Compound; Case; Functional; Atomic-sphere magnetic moment of the F at t = 6.02 fs [Bohr magnetons]; Atomic-sphere magnetic moment of the F at t = 13.06 fs [Bohr magnetons]; Atomic-sphere magnetic moment of the F at t = 20.13 fs [Bohr magnetons]; Atomic-sphere magnetic moment of the F at t = 30.59 fs [Bohr magnetons]; Atomic-sphere magnetic moment of the F at t = 43.24 fs [Bohr magnetons]; Atomic-sphere magnetic moment of the F at t = 57.59 fs [Bohr magnetons]
F/Al(110) at a coverage of 8.9 atoms/nm²; recoil ejection of F from the surface, one trajectory with 8.492 eV imparted along the outward normal to the topmost atom, F, held to the surface by 1 F-Al bond, 0.90 nm² surface cell at 0 K; r2SCAN molecular dynamics; 0.00; 0.00; 0.00; 0.38; 0.47; 0.52